Simulation summary

Calculations on C2/m Ga2O3(100) on F-43m InP(110), fit 2 with r²SCAN+rVV10 yield a work of separation of 0.576 J/m², a shortest distance across of 2.23 Å and an interface dipole of 0.0313 eV.
Calculations on a film of cubic TaN (100) on cubic KBr (100) with r²SCAN+rVV10 (remark: this method failed a lab check: work of separation) yield a work of separation of 0.392 J/m².
Calculations on I4/mcm RbN3(112) on I-42m Cu2HgSiTe4(110), fit 2 with r²SCAN+rVV10 yield a work of separation of 0.426 J/m², a shortest distance across of 1.93 Å and an interface dipole of -1.63 eV.
Calculations on a film of Nowotny–Juza LiZnP (110) on tetragonal CuInS2 (110) with r²SCAN+rVV10 yield a work of separation of 1.42 J/m², a shortest distance across of 2.29 Å and an interface dipole of -0.817 eV.